When a Hf_Zr center in 1T-zirconium(IV) telluride [#164] (1 in 9) is calculated with HSE06+D3(BJ), the density of states within about 0.4 eV of the Fermi level is 0.160 states/eV per atom. When Au3Mg8Rh [#12] is calculated with r²SCAN, the density of states within about 0.4 eV of the Fermi level is 0.306 states/eV per atom and the energy of mixing from Mg2Rh and Mg2Au in the I4/mmm structure is 9.822 meV/atom. We ran r²SCAN on a neutral Ba vacancy in BaAl2O4 [Ama2] (42-atom cell) and found that its computed widest gap near the Fermi level is 4.698 eV and its computed gap between filled and empty levels is 0.000 eV. When undoped BaAl2O4 (P63) is measured, the band gap is 5.8 eV (approximate). We ran r²SCAN on MnS2Se4Ti2 [#12] and found that its magnetic moment is 0.34 μB per atom. We ran HSE on Ti3C2Si [P63/mmc] and found that its density of states within about 0.4 eV of the Fermi level is 0.248 states/eV per atom. When Bi substituting for P in CuPN2 [I-42d] (1 in 8) is calculated with r²SCAN, the substitution energy is 5.92 eV. We ran PBEsol+DMFT on FeNi3S4 [P-43m] and found that its largest lasting moment of a d shell in the paramagnet is 0.786 μB and its largest instantaneous moment of a d shell is 1.974 μB. We ran GGA-PBEsol on the (0 1 0) face of Cd2Hg2MgTe5 [#44] (6.9 Å film) and found that its ionization energy is 5.09 eV. We ran DFT-LDA on Pd6InSb [P-6m2] and found that its volume is 15.4 Å³ per atom. When a neutral V_Te center (site 1 of 4) in ordered Zr0.75Ti0.25Te2 [#12] (24-atom cell, from the pure elements) is calculated with HSE06+D3(BJ) (remark: doubtful: it includes the strain energy of another functional's geometry), the formation energy is 3.13 eV. When the (10-10) face of AlCu3Nb2 [#194] (8.5 Å film) is calculated with r2SCAN+D3(BJ) (remark: doubtful: it includes the strain energy of another functional's geometry), the surface energy is 2.58 J/m². When the (1 0 1) face of Ca5GaZn4 [#123] (3.5 Å film) is calculated with PET-OMat-S (machine-learned potential), the surface energy is 0.72 J/m². When a Re_Sc center in rock-salt scandium(III) nitride (1 in 16) is calculated with r²SCAN (remark: doubtful), the substitution energy is 4.47 eV. When a neutral V_Ba center in BaS3Sr2 [#164] (24-atom cell) is calculated with SCAN+rVV10 (remark: doubtful: the moment doesn't fit the electron count, so bands are partly filled on this k-mesh), the net spin moment of the cell is 1.669 μB and the largest spin moment on one atom is 0.131 μB. We ran PET-OMat-S (machine-learned potential) on ScPtNiSn [F-43m] and found that its bulk modulus is 133 GPa. When PbB2O3F2 [P31m] is calculated with rev-vdW-DF2 (remark: doubtful), the hole mass (harmonic mean over directions) is 1.750 m_e.